First-principles data

## CoCp(CO)2 adsorbed on TiN(111), with a full layer of O in the places of the next N, and H on one O in three, coverage 1.08 × 10¹⁴ cm⁻², molecular state
vdW-DF2 results
remark: not checked against measurements; an idealized termination
adsorption energy (negative if bound): -0.80 eV

## Ti(CH3)2Cp2 adsorbed on Al-terminated Al3Ti(110)
optB88-vdW//rev-vdW-DF2 results
remark: the same calculation in rev-vdW-DF2 missed its lab check on binding energies; some starts fell apart, so it may be short-lived
ΔG of adsorption at 200 °C and a pressure of 10 Pa, harmonic adsorbate model: 0.59 eV
ΔG of adsorption at 300 °C and a pressure of 10 Pa, harmonic adsorbate model: 0.86 eV
ΔG of adsorption at 400 °C and a pressure of 10 Pa, harmonic adsorbate model: 1.12 eV

## GaN (wurtzite), Ti content 18.8% of cation sites, compensating cation vacancies 6.25% of cation sites, zero stress, one Ga₃₆Ti₉N₄₈ SQS supercell, coherent switching path through the planar layered-hexagonal structure
GGA-PBEsol results
remark: not checked against measurements
ferroelectric switching barrier: 258.7 meV per formula unit
ΔE(reversed − initial), same dopant site occupancy: 25.6 meV per formula unit
c-axis spontaneous polarization, half the polarization change on switching: 130.3 μC cm⁻²

## Na + Mg system (two neutral atoms in free space), most stable electronic state found, plus sign indicates excess positive charge on the Mg side
scalar-relativistic r2SCAN results
dipole moment μ at an interatomic distance of 0.8 Å: -1.32 D
dipole moment μ at an interatomic distance of 0.9 Å: -1.58 D
dipole moment μ at an interatomic distance of 1 Å: -1.76 D
dipole moment μ at an interatomic distance of 1.1 Å: -1.92 D
dipole moment μ at an interatomic distance of 1.2 Å: -2.08 D
dipole moment μ at an interatomic distance of 1.3 Å: -2.22 D